DFT results

cubic Co4MnEr (F-43m, cubic) / SevenNet-0 (machine-learned potential) / modulus of rigidity (Hill average): 30.69 GPa / Young's modulus (Voigt–Reuss–Hill average): 84.63 GPa / single-crystal elastic constant C11: 142.3 GPa / single-crystal elastic constant C12: 103.6 GPa / single-crystal elastic constant C44: 41.76 GPa / Poisson's ratio (Hill): 0.379
tetragonal Al2NbNi (P4/mmm, tetragonal) / r2SCAN / ρ_ab (phonon-limited, 300 K): 15.65 μΩ cm / phonon-limited resistivity along the c axis at 300 K: 15.97 μΩ cm / total EPC strength λ: 0.284 / electronic mean free path ℓ at 300 K: 7.778 nm
monoclinic ordered Ta0.5Nb0.5Au5 (C2/m, monoclinic) / HSE06 / atomic volume: 18 Å^3/atom
rhombohedral diindium trioxide (R3m, rhombohedral) / LDA (remark: doubtful: it includes the strain energy of another functional's geometry) / formation energy from the elements: -1.8 eV/atom; vs measured: In2O3 (Ia-3): formation enthalpy = -221.3 kcal/mol (298 K)